Computed values

At the optPBE-vdW level, orthorhombic ordered Ba0.5Ca1.5Ge (Pmc21) (remark: doubtful: it includes the strain energy of another functional's geometry) shows a formation energy per atom of -0.7 eV atom⁻¹.